Q: What does transition-state theory on r²SCAN+rVV10 give for one N2 molecule in amorphous CaMgSi2O6 (at one cell's bottleneck, in a ring of 1 Ca, 1 Mg, 4 Si and 6 O atoms, centred 1.71 Å from the nearest atom of the undisturbed glass, closest contact N to Ca 2.47 Å) (remark: not checked against measurements; a learned potential made the glass; bonds of the glass change; uncertain by an order of magnitude or more; a real film may be far more permeable)?
A: The log_10 of the 25 °C dilute-gas permeability through that cell, expressed in mol s⁻¹ m⁻¹ Pa⁻¹ is -48.7, the log_10 of the 200 °C dilute-gas permeability through that cell, expressed in mol s⁻¹ m⁻¹ Pa⁻¹ is -36.4, the log_10 of the 400 °C dilute-gas permeability through that cell, expressed in mol s⁻¹ m⁻¹ Pa⁻¹ is -30.1 and the log_10 of the 900 °C dilute-gas permeability through that cell, expressed in mol s⁻¹ m⁻¹ Pa⁻¹ is -23.6.

Task: estimate the transition-state theory on r²SCAN+rVV10 result for one H2O molecule in amorphous Si46N32C26H28 (SiCN:H, [H] = 21 at.%) (at one cell's bottleneck, in a ring of 10 Si, 6 C and 4 N atoms, centred 1.71 Å from the nearest atom of the undisturbed glass, closest contact H to H 1.60 Å) (remark: not checked against measurements; the glass is a bond-switching model; may hold only below about 10^1 Pa; for the intact gas, which may also react with the glass; uncertain by an order of magnitude or more; a real film may be far more permeable).
Answer: log_10 of the 25 °C dilute-gas permeability through that cell, expressed in mol s⁻¹ m⁻¹ Pa⁻¹ -16.0

Task: estimate the transition-state theory on r²SCAN+rVV10 result for one H2O molecule in SnO2 in the amorphous state (at one cell's bottleneck, in a ring of 5 Sn and 5 O atoms, centred 0.96 Å from the nearest atom of the undisturbed glass, closest contact H to O 1.33 Å) (remark: not checked against measurements; a learned potential made the glass; bonds of the glass change; for the intact gas, which may also react with the glass; the barrier is only a lower bound for its path; uncertain by an order of magnitude or more; a real film may be far more permeable).
Answer: log_10 of the 200 °C dilute-gas permeability through that cell, expressed in mol s⁻¹ m⁻¹ Pa⁻¹ -43.5 and log_10 of the 400 °C dilute-gas permeability through that cell, expressed in mol s⁻¹ m⁻¹ Pa⁻¹ -35.5

Task: estimate the transition-state theory on r²SCAN on r²SCAN+rVV10 geometries result for one H2O molecule in ZrSiO4 in the amorphous state (remark: not checked against measurements; a learned potential made the glass; may hold only below about 10^-7 Pa; for the intact gas, which may also react with the glass; uncertain by an order of magnitude or more; a real film may be far more permeable; in some cells one of the path's saddles is unconfirmed, so the barrier may be too low, or a lower path may be missing).
Answer: median log10 gas permeability over 5 cells (mol·m⁻¹·s⁻¹·Pa⁻¹, dilute limit, 25 °C) -29.9

Task: estimate the transition-state theory on r²SCAN+rVV10 result for one triplet O2 molecule in GeS2 in the amorphous state (remark: not checked against measurements; a learned potential made the glass; the search can miss sites where the gas takes an electron or reacts; uncertain by an order of magnitude or more; a real film may be far more permeable; in some cells one of the path's saddles is unconfirmed, so the barrier may be too low, or the top is approximate, as no saddle converged).
Answer: median log10 gas permeability over 5 cells (mol·m⁻¹·s⁻¹·Pa⁻¹, dilute limit, 25 °C) -20.3, median log10 gas permeability over 5 cells (mol·m⁻¹·s⁻¹·Pa⁻¹, dilute limit, 200 °C) -18.2 and median log10 gas permeability over 5 cells (mol·m⁻¹·s⁻¹·Pa⁻¹, dilute limit, 400 °C) -17.1

Task: estimate the transition-state theory on r²SCAN+rVV10 result for one Ne atom in HfAl2O5 in the amorphous state (at one cell's bottleneck, in a ring of 2 Al, 2 Hf and 4 O atoms, centred 1.65 Å from the nearest atom of the undisturbed glass, closest contact Ne to Al 2.11 Å) (remark: not checked against measurements; a learned potential made the glass; bonds of the glass change; uncertain by an order of magnitude or more; a real film may be far more permeable).
Answer: log_10 of the 25 °C dilute-gas permeability through that cell, expressed in mol s⁻¹ m⁻¹ Pa⁻¹ -62.3, log_10 of the 200 °C dilute-gas permeability through that cell, expressed in mol s⁻¹ m⁻¹ Pa⁻¹ -44.5 and log_10 of the 400 °C dilute-gas permeability through that cell, expressed in mol s⁻¹ m⁻¹ Pa⁻¹ -35.5

Task: estimate the transition-state theory on r²SCAN on r²SCAN+rVV10 geometries result for one CO molecule in TiSi2O6 in the amorphous state (remark: not checked against measurements; a learned potential made the glass; uncertain by an order of magnitude or more; a real film may be far more permeable).
Answer: median log10 gas permeability over 5 cells (mol·m⁻¹·s⁻¹·Pa⁻¹, dilute limit, 25 °C) -37.3, median log10 gas permeability over 5 cells (mol·m⁻¹·s⁻¹·Pa⁻¹, dilute limit, 200 °C) -29.3, median log10 gas permeability over 5 cells (mol·m⁻¹·s⁻¹·Pa⁻¹, dilute limit, 400 °C) -25.2 and median log10 gas permeability over 5 cells (mol·m⁻¹·s⁻¹·Pa⁻¹, dilute limit, 900 °C) -21.0

Task: estimate the transition-state theory on r²SCAN on r²SCAN+rVV10 geometries result for one triplet O2 molecule in BSG oxide with a 4:15 B-to-Si atomic ratio (simulation cell Si30B8O72) (remark: not checked against measurements; the glass is a bond-switching model; the search can miss sites where the gas takes an electron or reacts; uncertain by an order of magnitude or more; a real film may be far more permeable).
Answer: median log10 gas permeability over 5 cells (mol·m⁻¹·s⁻¹·Pa⁻¹, dilute limit, 25 °C) -28.3, median log10 gas permeability over 5 cells (mol·m⁻¹·s⁻¹·Pa⁻¹, dilute limit, 200 °C) -23.4, median log10 gas permeability over 5 cells (mol·m⁻¹·s⁻¹·Pa⁻¹, dilute limit, 400 °C) -20.8 and median log10 gas permeability over 5 cells (mol·m⁻¹·s⁻¹·Pa⁻¹, dilute limit, 900 °C) -18.2

Task: estimate the transition-state theory on r²SCAN+rVV10 result for one He atom in amorphous GeO2 (at one cell's bottleneck, in a ring of 8 Ge and 8 O atoms, centred 2.24 Å from the nearest atom of the undisturbed glass, closest contact He to O 2.38 Å) (remark: not checked against measurements; a learned potential made the glass; uncertain by an order of magnitude or more; a real film may be far more permeable).
Answer: log_10 of the 25 °C dilute-gas permeability through that cell, expressed in mol s⁻¹ m⁻¹ Pa⁻¹ -16.1, log_10 of the 200 °C dilute-gas permeability through that cell, expressed in mol s⁻¹ m⁻¹ Pa⁻¹ -15.0 and log_10 of the 400 °C dilute-gas permeability through that cell, expressed in mol s⁻¹ m⁻¹ Pa⁻¹ -14.4

Q: What does transition-state theory on rev-vdW-DF2 on r²SCAN+rVV10 geometries give for one H2 molecule in silicon-rich hydrogenated amorphous silicon nitride (SiN:H) with 13% H (modelled as Si52N56H16) (remark: not checked against measurements; the glass is a bond-switching model; uncertain by an order of magnitude or more; a real film may be far more permeable; in some cells what the saddle joins is unconfirmed, or a lower path may be missing, or the top is approximate, as no saddle converged)?
A: The median log10 gas permeability over 5 cells (mol·m⁻¹·s⁻¹·Pa⁻¹, dilute limit, 25 °C) is -41.7, the median log10 gas permeability over 5 cells (mol·m⁻¹·s⁻¹·Pa⁻¹, dilute limit, 200 °C) is -31.2 and the median log10 gas permeability over 5 cells (mol·m⁻¹·s⁻¹·Pa⁻¹, dilute limit, 400 °C) is -25.9.

Q: What does transition-state theory on r²SCAN+rVV10 give for one Ar atom in MgSiO3 in the amorphous state (remark: not checked against measurements; a learned potential made the glass; uncertain by an order of magnitude or more; a real film may be far more permeable; in some cells a lower path may be missing, or one of the path's saddles is unconfirmed, so the barrier may be too low)?
A: The median log10 gas permeability over 5 cells (mol·m⁻¹·s⁻¹·Pa⁻¹, dilute limit, 25 °C) is -72.2, the median log10 gas permeability over 5 cells (mol·m⁻¹·s⁻¹·Pa⁻¹, dilute limit, 200 °C) is -50.8, the median log10 gas permeability over 5 cells (mol·m⁻¹·s⁻¹·Pa⁻¹, dilute limit, 400 °C) is -39.9 and the median log10 gas permeability over 5 cells (mol·m⁻¹·s⁻¹·Pa⁻¹, dilute limit, 900 °C) is -29.0.

Q: What does transition-state theory on r²SCAN+rVV10 give for one N2 molecule in MgAl2O4 in the amorphous state (closest guest–host pair N···Mg at 2.17 Å, in one cell's bottleneck centred 1.59 Å from the nearest atom of the glass without the guest) (remark: not checked against measurements; a learned potential made the glass; bonds of the glass change; what the saddle joins is unconfirmed; a lower path may be missing; the top is approximate, as no saddle converged; uncertain by an order of magnitude or more; a real film may be far more permeable)?
A: The log_10 of the 25 °C dilute-gas permeability through that cell, expressed in mol s⁻¹ m⁻¹ Pa⁻¹ is -80.2, the log_10 of the 200 °C dilute-gas permeability through that cell, expressed in mol s⁻¹ m⁻¹ Pa⁻¹ is -56.2 and the log_10 of the 400 °C dilute-gas permeability through that cell, expressed in mol s⁻¹ m⁻¹ Pa⁻¹ is -43.9.

Q: What does transition-state theory on r²SCAN+rVV10 give for one H2 molecule in WO3 in the amorphous state (closest guest–host pair H···O at 3.07 Å, in one cell's bottleneck centred 3.05 Å from the nearest atom of the glass without the guest) (remark: not checked against measurements; a learned potential made the glass; its cells are open ones, with large voids; may be far too high, as there is hardly a barrier; a lower path may be missing; the top is approximate, as no saddle converged; uncertain by an order of magnitude or more; a real film may be far more permeable)?
A: The log_10 of the 25 °C dilute-gas permeability through that cell, expressed in mol s⁻¹ m⁻¹ Pa⁻¹ is -11.2, the log_10 of the 200 °C dilute-gas permeability through that cell, expressed in mol s⁻¹ m⁻¹ Pa⁻¹ is -11.2 and the log_10 of the 400 °C dilute-gas permeability through that cell, expressed in mol s⁻¹ m⁻¹ Pa⁻¹ is -11.1.

Q: What does transition-state theory on r²SCAN+rVV10 give for one Ar atom in LaAlO3 in the amorphous state (at one cell's bottleneck, in a ring of 1 Al, 4 La and 5 O atoms, centred 1.65 Å from the nearest atom of the undisturbed glass, closest contact Ar to O 2.60 Å) (remark: not checked against measurements; a learned potential made the glass; bonds of the glass change; uncertain by an order of magnitude or more; a real film may be far more permeable)?
A: The log_10 of the 25 °C dilute-gas permeability through that cell, expressed in mol s⁻¹ m⁻¹ Pa⁻¹ is -58.8, the log_10 of the 200 °C dilute-gas permeability through that cell, expressed in mol s⁻¹ m⁻¹ Pa⁻¹ is -42.3 and the log_10 of the 400 °C dilute-gas permeability through that cell, expressed in mol s⁻¹ m⁻¹ Pa⁻¹ is -34.0.

Q: What does transition-state theory on r²SCAN+rVV10 give for one Cl2 molecule in regular-density glassy SiO2 (structure created by bond switching) (remark: not checked against measurements; the glass is a bond-switching model; may hold only below about 10^4 Pa; uncertain by an order of magnitude or more; a real film may be far more permeable)?
A: The median log10 gas permeability over 5 cells (mol·m⁻¹·s⁻¹·Pa⁻¹, dilute limit, 25 °C) is -42.9.